{"formula": "single Ru-for-Ni substitution 5.0 Å under the mixed Ni–Si termination of NiSi(010)", "case": "b < a < c setting", "xc": "RPBE on rescaled rev-vdW-DF2 geometries", "remark": "the same calculation in rev-vdW-DF2 missed its lab check on pure metals", "energy to replace one nickel atom with ruthenium, using solid ruthenium and ferromagnetic solid nickel as reservoirs [eV]": 0.00}
{"formula": "one Al solute atom at a top-plane substitutional site of the Mo(321) stepped surface", "xc": "rev-vdW-DF2", "remark": "this method missed its lab check on pure metals", "ΔE_sub (Al from Al(s), Mo to Mo(s)) [eV]": -1.48, "E_seg (vs. equivalent site 4.0 Å deep, negative when this site is preferred) [eV]": -1.00}
{"formula": "Si in place of one Al atom 4.1 Å below the Al/Co-terminated CoAl(110) surface", "xc": "rev-vdW-DF2", "remark": "this method missed its lab check on pure metals", "ΔE_sub (Si from Si(s), Al to Al(s)) [eV]": -0.08}
{"formula": "substitutional carbon impurity on a host site 2.2 Å below the stepped (211) face of rhodium", "case": "optimized geometry has C off its nominal site", "xc": "BEEF-vdW on rescaled rev-vdW-DF2 geometries", "remark": "the same calculation in rev-vdW-DF2 missed its lab check on pure metals; metastable, as a structure with a displaced host atom lies lower", "substitutional incorporation energy (C supplied by gaseous CH4 minus 2 H2, displaced Rh going to crystalline Rh) [eV]": 2.34, "E_seg (vs. equivalent site 4.5 Å deep, negative when this site is preferred) [eV]": -1.12}